With v2-sregTM, we obtain for Pb<sub>3</sub>Si<sub>13</sub> (R3m) a near-Fermi-level density of states (DOS, window half-width ≈ 0.4 eV) of 0.145 states/eV per atom.
Calculations on CaMn<sub>3</sub>SiGe<sub>3</sub>O<sub>12</sub> (R-3) with MS1 (remark: not the ground state; doubtful: it includes the strain energy of another functional's geometry) yield an enthalpy of formation of -1.95 eV atom⁻¹.
With DFT (r2SCAN), we obtain for Cd<sub>5</sub>Mg<sub>2</sub>STe<sub>6</sub> (Cm) a mean distance between the Mg site and its first-shell neighbors of 2.717 angstrom.
Calculations on TiSHBr (R3m) with rVV10 yield a harmonic mean of the directional hole effective masses of 1.718 m₀, an isotropic shear modulus μ (Hill approximation) of 25.12 GPa, an aggregate Young's modulus Y (VRH) of 64.31 GPa, a second-order elastic constant C<sub>11</sub> of 160.8 GPa and a second-order elastic constant C<sub>12</sub> of 50.90 GPa.